First-principles data

r2SCAN with semicore states run on amorphous In-Ga-Zn oxide (In:Ga:Zn = 1:3:2), O atom (bonded to 2 Ga and 1 Zn at 1.84 to 2.04 Å), defect-free, quenched sample 1 (remark: such values missed their lab check; a learned potential made the glass) finished: ¹⁷O quadrupolar coupling constant C_Q = -5.29 MHz
LAK on r2SCAN geometries run on indium gallium oxide (amorphous, 1 In per 5 Ga), O atom (bonded to 1 In and 2 Ga; 2.56 Å from the defect) at an O vacancy (charge +2; the missing O was bonded to 4 Ga; nearest metals Ga at 2.2 Å, Ga at 2.2 Å, Ga at 2.5 Å, Ga at 2.7 Å and Ga at 3.5 Å) (remark: such values missed their lab check; a learned potential made the glass) finished: ¹⁷O quadrupolar coupling constant C_Q = -4.16 MHz